First-principles data

diamond cubic Si, interstitial Sc (Scᵢ), spin magnetic moments of 0 and 1 μB in charge states +3 and +2, respectively by HISS + one-dimensional multiphonon theory with HSE06 coupling (remark: other routes probably dominate; such values missed their lab check badly, and real capture can be far faster) -> direct non-radiative multiphonon capture cross-section for holes at 300 K, defect initially in charge state +2 5.2e-21 cm²
gas-phase SbH₂(SiH₃) fragmenting into SbH(SiH₃) and atomic hydrogen by PBE0-D3(BJ)//ωB97X-D3(BJ) (remark: not checked against measurements) -> dissociation energy at 0 K 2.69 eV
α-cristobalite SiO2(101) with 4.9 single silanols per nm², etch step (*O)3SiF + HF(g) + H2O(g) → (*O)2SiF2 + *OH + H2O(g) (HF breaking the Si-O back bond, with H2O as the proton's relay), 1.63 nm² cell by r2SCAN+rVV10 (remark: not checked against measurements; a better way to the gas may need less) -> reaction energy of the product desorption step 0.56 eV
single Ru adatom on the Ru_0.75Zn_0.25 surface alloy on Ru(0001) (alloyed in the top layer only) by DFT (PBEsol) (remark: the same calculation in r2SCAN+rVV10 missed its lab check on metal adatoms; the added element's arrangement is assumed) -> adatom binding energy relative to the free atom (negative = bound) -6.508 eV
polar orthorhombic (Pca21) Hf₀.₅Zr₀.₅O₂, lattice-matched to the polar phase's (001) plane under +1% biaxial strain, own minimum-energy orientation, cation disorder from a single Hf₁₆Zr₁₆O₆₄ SQS by HSE06 on r2SCAN+rVV10 geometries (remark: not checked against measurements) -> energy of the highest filled state with respect to the polar Pca2_1 film's, with the anions as the alignment reference -0.01 eV, conduction band minimum relative to that of the polar Pca21 film (aligned at the anions) -0.03 eV
underdense amorphous InGaZnO₄ of density 5.24 g/cm³, O atom (bonded to 3 Ga at 1.84 to 1.94 Å), non-defective cell, melt-quench realization 2 by LAK on r2SCAN geometries (remark: such values missed their lab check; a learned potential made the glass) -> ¹⁷O quadrupolar coupling constant C_Q 3.83 MHz
fcc Cu asymmetric Σ75 grain boundary (3 4̄ 0)/(2 1̄1 10) (52.2°) with interstitial S, MLIP stability rank 33/62 (rank 1 most stable), solute coverage 1.04 atoms/nm² by r2SCAN meta-GGA (remark: not checked against measurements; the solute changed the boundary's structure) -> solute energy relative to that at its most favourable site in bulk Cu (negative values indicate a segregation tendency) -0.56 eV
non-crystalline Al₂O₃ carrying 7.2 OH per nm² of surface, C atom (in C8H25MoN4; bonded to 3 H and N; one of 8 alike) of reacted Mo(NMe2)4 (turned into C8H25MoN4 (with H from the slab, on O)), 0.90 nm⁻² coverage by r2SCAN ΔSCF on r2SCAN+rVV10 geometries (remark: its lab check passed, but had no case like this; one small patch, and a learned potential made the glass; the surface is metastable, as it has a lower form; other products may be lower) -> C 1s core ionization energy (relative to the vacuum level of the surface with no adsorbate, calibrated using one experimental peak) 291.25 eV